Computed values

Within LAK, the (100) surface of Li2PbGeS4 [I-42m] (16.2 Å film) (remark: doubtful: it includes the strain energy of another functional's geometry) is found to have a specific surface energy of 0.48 J/m².
Within LDA, the trigonal Ti2ZrCN2(11-20) surface [P3m1] (slab thickness = 7.7 Å) (remark: doubtful: it includes the strain energy of another functional's geometry) is found to have a specific surface energy of 3.35 J/m².
the orthorhombic TiVGe2Si2(1 1 0) surface [F222] (slab thickness = 4.1 Å) was studied in PBEsol, where its specific surface energy equals 1.51 J/m².
Within PBEsol, the (110) surface of TiVSi4 [F222] (6.1 Å film) (remark: doubtful: it includes the strain energy of another functional's geometry) is found to have a specific surface energy of 2.60 J/m².
Within AM05, the C54-TiSi2(0 1 0) surface (slab thickness = 10.3 Å) (remark: doubtful: it includes the strain energy of another functional's geometry) is found to have a specific surface energy of 2.28 J/m².
Within PBEsol, the trigonal CoCuGa3(11-20) surface [P3m1] (slab thickness = 6.2 Å) (remark: doubtful: it includes the strain energy of another functional's geometry) is found to have a specific surface energy of 1.37 J/m².
The (001) surface of HfSnO4 [P21/c] (10.7 Å film) was studied in r2SCAN+rVV10 (remark: doubtful: it includes the strain energy of another functional's geometry), where its specific surface energy equals 1.82 J/m².
Within PBE, the orthorhombic PdNiGeSi(1 1 0) surface [Pmm2] (slab thickness = 4.6 Å) is found to have a specific surface energy of 0.76 J/m².
the rhombohedral TiNbRu4Al2(10-10) surface [R-3m] (slab thickness = 6.2 Å) was studied in PBEsol, where its specific surface energy equals 3.01 J/m².
The (110) surface of chalcopyrite MgSiAs2 [I-42d] (10.5 Å film) was studied in LDA, where its specific surface energy equals 0.80 J/m².
Within PET-OMAD-S (machine-learned potential), the (11-20) surface of TaNbP2 [P-6m2] (9.9 Å film) is found to have a specific surface energy of 2.50 J/m².
the tetragonal CoTa2O6(0 0 1) surface [P42/mnm] (slab thickness = 9.0 Å) was studied in PET-OMat-S (machine-learned potential), where its specific surface energy equals 1.76 J/m².